Simulation summary

β-Si3N4(0001) with 6.0 F and 6.0 NH per nm², recoil ejection of SiF from the surface, SiF with 3 Si-N bonds to the surface given a translational kick straight out along the normal, its Si starting 1.28 Å under the highest atom, in a 1.50 nm² cell at 0 K; r2SCAN; mean length of its Si-N bonds to the surface (before the kick) 1.71 Å; Si-F bond length within the group (before the kick) 1.60 Å; total Bader charge of the group (before the kick) 2.27 e; Bader charge of the kicked Si (before the kick) 3.13 e; mean Bader charge of the N bonded to it (before the kick) -2.20 e